Computed values

crystal  space group  case  theory  remark  result  experimental value
K3I2Br  P-3m1  -  r²SCAN+rVV10  -  isochoric specific heat at 298 K 0.326 J/(g K)  -
CsAuTe  Pmma  holes  HSE06 with spin–orbit coupling  -  Seebeck coefficient at 600 K (doping 1e+18 per cm³) 571 μV/K; Seebeck coefficient at 600 K (doping 1e+19 per cm³) 375 μV/K; Seebeck coefficient at 600 K (doping 1e+20 per cm³) 194 μV/K; Seebeck coefficient at 600 K (doping 1e+21 per cm³) 61 μV/K  -
Ag2CdSiSe2S2  Fmm2  -  r2SCAN meta-GGA  -  strongest infrared line 468 cm-1; strongest infrared line's intensity 652 km/mol; total infrared intensity 2173 km/mol; highest polar longitudinal frequency 498 cm-1  -
La3(TeO6)(BO3)  P6_3  -  r2SCAN meta-GGA  -  calculated non-polar reference's band gap 3.17 eV  -
ThOSe  P4/nmm  -  r²SCAN with spin–orbit coupling  The undoped crystal's own electrons and holes change the coefficient by 10 μV/K or more up to 10¹⁸ per cm³ at 900 K, and the second set's often at heavier doping and lower temperature too. Those values hang on the gap, and on giving electrons and holes the same relaxation time. r2SCAN usually makes a gap too narrow. HSE06 gives these bands a gap of 1.36 eV  undoped Seebeck coefficient (600 K) -60 μV/K; undoped Seebeck coefficient (900 K) -72 μV/K  -
Co3B7O13I  R3c  -  r²SCAN+U  -  rms displacement at 298 K (Co, c) 0.077 Å; rms displacement at 298 K (Co, perpendicular to c) 0.079 Å; rms displacement at 298 K (B, c) 0.065 Å; rms displacement at 298 K (B, perpendicular to c) 0.059 Å; rms displacement at 298 K (O, c) 0.066 Å; rms displacement at 298 K (O, perpendicular to c) 0.062 Å  -
Ba6Sc2Al4O15  P2/c  at a temperature of 300 K  r2SCAN meta-GGA  -  lattice thermal conductivity within one 100 nm grain (a) 1.4 W/(m K); lattice thermal conductivity within one 100 nm grain (b) 1.6 W/(m K); lattice thermal conductivity within one 100 nm grain (c) 1.4 W/(m K)  -
InSiSe3  P-31m  -  r²SCAN+rVV10  -  mean on site force constant (In) 95 N/m; mean on site force constant (Si) 262 N/m; mean on site force constant (Se) 123 N/m  -
Ag2HgGeTe2Se2  Fmm2  electron carriers  r²SCAN with spin–orbit coupling  The undoped crystal's own electrons and holes change the coefficient by 10 μV/K or more up to 10¹⁹ per cm³ at 300 K, up to 10¹⁹ at 600 K and up to 10²⁰ at 900 K, and the second set's often at heavier doping and lower temperature too. Those values hang on the overlap, and on giving electrons and holes the same relaxation time. r2SCAN can close a real gap. HSE06 gives these bands a gap of 0.20 eV  highest power factor over relaxation time (with a coefficient of at least 100 microvolt per K, 300 K) 2.8 ×10¹⁰ W/(m K² s); highest power factor over relaxation time (with a coefficient of at least 100 microvolt per K, 600 K) 9.2 ×10¹⁰ W/(m K² s); highest power factor over relaxation time (with a coefficient of at least 100 microvolt per K, 900 K) 22 ×10¹⁰ W/(m K² s)  -
antifluorite Mg2Ge  Fm-3m  at a temperature of 600 K  r2SCAN meta-GGA  -  lattice thermal conductivity 4.9 W/(m K); isotopically pure lattice thermal conductivity 5.0 W/(m K); lattice thermal conductivity in 100 nm grains 3.9 W/(m K); lattice thermal diffusivity 2.6 mm²/s; isochoric heat capacity 1.89 MJ/(m³ K); heat capacity weighted anharmonic linewidth percent of frequency 2.6  -
SrCa3Ti4O12  Pm  electrons  r²SCAN with spin–orbit coupling  -  highest power factor over relaxation time (300 K) 23 ×10¹⁰ W/(m K² s); highest power factor over relaxation time (600 K) 60 ×10¹⁰ W/(m K² s); highest power factor over relaxation time (900 K) 92 ×10¹⁰ W/(m K² s)  -
Ni2Mn3O8  C2/m  at a temperature of 600 K  r²SCAN+U  -  lattice thermal conductivity (a) 7.5 W/(m K); lattice thermal conductivity (b) 14 W/(m K); lattice thermal conductivity (c) 14 W/(m K)  -
Cu2HfSeS2  C2/m  electron carriers  r²SCAN with spin–orbit coupling  The undoped crystal's own electrons and holes change the coefficient by 10 μV/K or more up to 10¹⁸ per cm³ at 900 K, and the second set's often at heavier doping and lower temperature too. Those values hang on the gap, and on giving electrons and holes the same relaxation time. r2SCAN usually makes a gap too narrow. HSE06 gives these bands a gap of 1.48 eV  Seebeck coefficient at 900 K (doping 1e+18 per cm³) -448 μV/K; Seebeck coefficient at 900 K (doping 1e+19 per cm³) -446 μV/K; Seebeck coefficient at 900 K (doping 1e+20 per cm³) -254 μV/K; Seebeck coefficient at 900 K (doping 1e+21 per cm³) -71 μV/K  -
La6IrO12  R-3  -  r2SCAN meta-GGA  -  cohesive energy with spin-orbit coupling 6.49 eV/atom  -
SrCu3Sn4O12  Im-3  -  r2SCAN meta-GGA  -  isochoric specific heat at 298 K 0.408 J/(g K)  -
fluorite-type PtAl2  -  -  r2SCAN meta-GGA  -  resistivity rise at 300 K 0.38 % per K; resistivity at 77 K 1.0 μΩ cm; resistivity of 8nm wire along best of three axes at 300 K 18 μΩ cm; current weighted mean free path at 300 K 13 nm; Drude lifetime at 300 K 11 fs; electronic thermal conductivity by Wiedemann Franz at 300 K 110 W/(m K)  -
Na3B20  Cmmm  -  r2SCAN meta-GGA  without LO-TO splitting  highest zone-center phonon frequency 1262 cm⁻¹  -
body-centered orthorhombic BeH2  -  -  r2SCAN meta-GGA  -  electronic permittivity 3.13; ionic permittivity 1.30; refractive index 1.77; birefringence 0.041; reflectance below the gap 0.077; electronic polarisability 2.31 Å³ per formula unit  BeH2 (phase not stated): refractive index = 1.648 (at 589 nm)
CaCO3  P321  electrons  r²SCAN with spin–orbit coupling  -  Seebeck coefficient at 300 K (doping 1e+18 per cm³) -582 μV/K; Seebeck coefficient at 300 K (doping 1e+19 per cm³) -385 μV/K; Seebeck coefficient at 300 K (doping 1e+20 per cm³) -201 μV/K; Seebeck coefficient at 300 K (doping 1e+21 per cm³) -90 μV/K  -
EuIrGe2  Cmcm  -  r2SCAN meta-GGA  -  rms displacement at 298 K (Ge, a) 0.114 Å; rms displacement at 298 K (Ge, b) 0.088 Å; rms displacement at 298 K (Ge, c) 0.092 Å  -
Zn2TeSe  P3m1  holes  HSE06 with spin–orbit coupling  -  Seebeck coefficient at 600 K (doping 1e+18 per cm³) 491 μV/K; Seebeck coefficient at 600 K (doping 1e+19 per cm³) 297 μV/K; Seebeck coefficient at 600 K (doping 1e+20 per cm³) 133 μV/K; Seebeck coefficient at 600 K (doping 1e+21 per cm³) 47 μV/K  -
TbBi2O4Br  P4/mmm  -  r2SCAN meta-GGA  -  nearest neighbours (Bi–O) 2.23 Å; nearest neighbours (Tb–O) 2.39 Å; nearest neighbours (Bi–Br) 3.49 Å  -
CrOSe  C2/m  -  r2SCAN meta-GGA  -  mean phonon frequency (Cr) 260 cm-1; mean phonon frequency (O) 427 cm-1; mean phonon frequency (Se) 162 cm-1  -
MnV2Se4S2  R3m  at a temperature of 300 K  r²SCAN+rVV10  -  median free path (heat carriers) 66 nm; median speed (heat carriers) 2.7 km/s; median lifetime (heat carriers) 19 ps  -